Within r²SCAN, an O atom (bonded to 2 In and 2 Zn; 3.66 Å from the defect) at an O vacancy holding two H (charge 0; as one H on metal and a hydroxyl; the missing O was bonded to 2 In and 1 Ga; nearest metals Ga at 1.9 Å, In at 2.3 Å, In at 2.5 Å, Zn at 3.2 Å and Zn at 3.8 Å) in amorphous In-Ga-Zn-O (In:Ga:Zn = 5:1:6) (remark: such values missed their lab check; a learned potential made the glass; it may ionize in a larger cell) is found to have a NQCC C_Q for ¹⁷O of -2.40 MHz and an electric-field-gradient (EFG) asymmetry η of 0.60.
The Mg(Ti)–F(O) complex in rutile TiO2 (space group P4_2/mnm, #136) (charge 0, spin 1/2, about C1 symmetry, nucleus: O with 3 Ti at 1.93 to 2.06 Å, 2.69 Å from the atom with the most spin, mean of 2 alike) was studied in DD-PBE0 on HSE06 geometries (remark: this charge is never the stable one), where its ¹⁷O hyperfine coupling (Axx + Ayy + Azz)/3 equals -7.63 MHz, its axial component of the ¹⁷O hyperfine tensor, (A∥ − A_iso)/2 equals -7.67 MHz, its nuclear quadrupole coupling constant of ¹⁷O equals 1.61 MHz and its N↑ − N↓ in the atom's Voronoi cell equals 0.045 electrons.
A C atom (in CO; bonded to O, and to Ir of the surface; one of 2 alike) of reacted dicobalt hexacarbonyl tert-butylacetylene (split into C10H9Co2O4 (on Ir), 2 × CO (on Ir) and H (on Ir)) on pristine Ir(111) (areal coverage of 0.63 per square nanometer) was studied in RPBE ΔSCF on r2SCAN+rVV10 geometries (remark: not checked against measurements; other products may be lower), where its core-level C 1s binding-energy shift (relative to C bonded to O and Co in gaseous CCTBA, a mean over 6 such atoms, after adding the adsorbate-free surface's work function) equals -1.45 eV.
The O primary knock-on atom (PKA) in InGaZnO4 (indium gallium zinc oxide) (Ga/Zn-ordered layered cell with b shortest and c longest, coordinated by 2 Ga and 2 Zn, 182-atom cell, 0 K, kick direction [0.39 -1 -0.17], 62° off the closest bond direction, missing the O atom 4.2 Å downrange by 0.5 Å, one MD trajectory at 14.3 eV recoil energy) was studied in r²SCAN (remark: not checked against measurements; may be off, as a trajectory didn't conserve energy well; may depend on the k-points and the cell's size), where its excess potential energy ΔE_pot over the pristine lattice at the trajectory's highest-energy snapshot equals 11.36 eV.
Within PBEsol on HSE06 geometries, the Si(Al)–Mg(Al) complex in w-AlN (charge +1, spin 1/2, about C1 symmetry, nucleus: Al with 4 N at 1.86 to 1.91 Å, 1.91 Å from the atom with the most spin) (remark: the isotropic part lacks core polarization) is found to have a ²⁷Al Fermi contact coupling A_iso of -15.8 MHz and a b(²⁷Al) = (A∥ − A_iso)/2 of 0.49 MHz.
Within B3LYP-D4/C-PCM, TS2 for H3O⁺-promoted hydrolytic cleavage of the Si–O bond of SiH2(GeH3)–OH, a cluster model of SiGe, in water (3 further explicit waters, etchant at 1 mol/L, associative path; at this point: Si-O breaks and H transfer) is found to have a Si–O(leaving group) distance of 2.578 Å and a magnitude of the imaginary frequency ν‡ of 424 cm-1.
Within ωB97M-V/SMD//B3LYP-D4, the aqueous oxidation of the Si-Sb bond of SiH2(OH)-SbH2 (a cluster model of antimony-doped silicon) by H2O2 with NH3 (3 additional explicit water molecules, 1 M preassociated etchant, stepwise oxidation) (remark: this method missed its lab check) is found to have a gas-phase electronic component of the free-energy barrier at 25 °C of 24.5 kJ/mol, a solvation contribution to the Gibbs free energy of activation (implicit solvent, 25 °C) of -40.1 kJ/mol, a zero-point energy contribution to the Gibbs free energy of activation at 25 °C of 12.6 kJ/mol, a thermal enthalpy contribution to the Gibbs free energy of activation at 25 °C of 0.0 kJ/mol and an activation entropy term −TΔS‡ at 25 °C of 51.5 kJ/mol.
Si-C bond oxidation of Si(OH)F2-CH2SiH3 (cluster model for SiC or SiCO) by aqueous H2O2 (with 3 extra water molecules treated explicitly, 1 mol L⁻¹ etchant, oxidation via a multistep mechanism) was studied in r2SCAN-D4/SMD//B3LYP-D4 (remark: this method missed its lab check; the change with temperature is unreliable), where its log10 of the Eyring rate constant per bond (s⁻¹) at 80 °C and 1 M etchant equals -0.5.
a vacuum-separated Hf0.5Zr0.5O2 (011) slab containing 8 cation planes and constructed from the non-centrosymmetric orthorhombic structure (space group Pca2_1) (polarization along c, alternating Hf and Zr planes, 1 O replaced by NH per 37 Å² cell on each surface) was studied in one-shot HSE06 on r2SCAN+rVV10 orbitals and geometries (remark: not checked against measurements), where its energy of the uncleaved crystal above the bulk monoclinic phase (space group P21/c) equals 66.1 meV per cation.
Within LAK on r2SCAN geometries, an O atom (bonded to 3 Ga; 2.83 Å from the defect) (the higher in coupling of 2 such) at an O vacancy holding one H (charge -1; as H on metal; the missing O was bonded to 2 Ga and 1 Zn; nearest metals Ga at 1.6 Å, Ga at 1.6 Å, Zn at 2.3 Å, Ga at 2.9 Å and Ga at 3.1 Å) in amorphous Ga-Zn oxide (Ga:Zn = 5:1) (remark: such values missed their lab check; a learned potential made the glass; metals trap two of the electrons) is found to have a NQCC C_Q for ¹⁷O of 5.58 MHz.
Within r²SCAN, an O vacancy near the interface of amorphous SiO2 on β-Ga2O3(-201) (3.1 Å into the amorphous SiO2 from interface 2, at a site bonded to 2 Si) (remark: one site in one model; includes a wider rearrangement of the stack; its rebonding leaves an atom further out short of a bond; not converged with the cell's size; the same calculation in HSE06 missed its lab check) is found to have a spacing of the (q/q−1) and (q+1/q) charge transition levels, U_eff = ε(q/q−1) − ε(q+1/q), at q = +1 of -2.39 eV.
gaseous Ta(NtBu)(NH2) (name: amido(tert-butylimido)tantalum) was studied in G0W0@ωB97X-D3(BJ)//ωB97X-D3(BJ) (remark: not checked against measurements), where its vertical ionization energy from occupied level 1 (counted from the HOMO, degenerate levels as one) equals 6.4 eV, its vertical ionization energy from occupied level 2 (counted from the HOMO, degenerate levels as one) equals 9.4 eV, its vertical ionization energy from occupied level 3 (counted from the HOMO, degenerate levels as one) equals 10.5 eV, its vertical ionization energy from occupied level 4 (counted from the HOMO, degenerate levels as one) equals 12.1 eV, its vertical ionization energy from occupied level 5 (counted from the HOMO, degenerate levels as one) equals 12.3 eV and its vertical ionization energy from occupied level 6 (counted from the HOMO, degenerate levels as one) equals 13.0 eV.